- H-terminated Si(001)-(2×1), reaction SnCl2(g) + H* → SnHCl2* (insertion in a surface bond) at a surface Ge atom next to Si, simulation cell of area 2.36 nm²: HSE06-D3(BJ)//r²SCAN+rVV10 with a CCSD(T) cluster correction (remark: not checked against measurements) activation barrier (from the adsorbed state) 1.55 eV, transition-state energy (relative to the separated reactants) 0.85 eV, reverse barrier 1.60 eV, overall barrier (largest rise from any state to a later one) 1.55 eV
- amorphous SiO2 with 4.1 OH/nm², reaction CoCp(CO)2 → Co(C5H5)(CO)* + CO (CoCp(CO)2 = dicarbonyl(cyclopentadienyl)cobalt), supercell area of 1.45 nm²: ωB97M-V//r²SCAN+rVV10 (remark: r2SCAN+rVV10 missed its lab check on barriers; one patch of a glass that a learned potential made; the slab has a lower form) activation barrier (from the adsorbed state) 1.93 eV, transition-state energy (relative to the separated reactants) 0.93 eV